Computed values

zinc-blende tantalum monocarbide(110), d_slab = 6.8 Å / r2SCAN+rVV10 (remark: doubtful: it includes the strain energy of another functional's geometry) / surface energy 2.55 J/m² [observed: TaC (phase not stated): mean surface energy = 1.29 J/m² (1373 K)]
Ga3PAs2(010) (space group No. 44), d_slab = 11.8 Å / r2SCAN / surface energy 0.72 J/m²
Sc2CN(110) (space group No. 123), d_slab = 9.2 Å / PBEsol (remark: doubtful: it includes the strain energy of another functional's geometry) / surface energy 1.41 J/m²
Si2CGe (space group P3m1), (11-20) surface, 3.4 Å film / PET-OMAD-S (machine-learned potential) / surface energy 0.60 J/m²